With RPBE//r²SCAN+rVV10, we obtain for the etch step *MoI3 + *I → MoI4(g) (the Mo is an adatom, and takes I from the terrace) on Mo(110) with 3.6 I per nm² on its terrace (1.12 nm² cell) (remark: not checked against measurements; the open-shell product is less sure) a ΔE_rxn (to separated products) of 3.79 eV and a product desorption energy of 3.87 eV. With r²SCAN+rVV10//rev-vdW-DF2, we obtain for the decomposition of surface-bound NHN to surface-bound NH and nitrogen adatom on Ru(0001) (remark: not checked against measurements) a ΔE_rxn (species adsorbed separately) of -2.45 eV.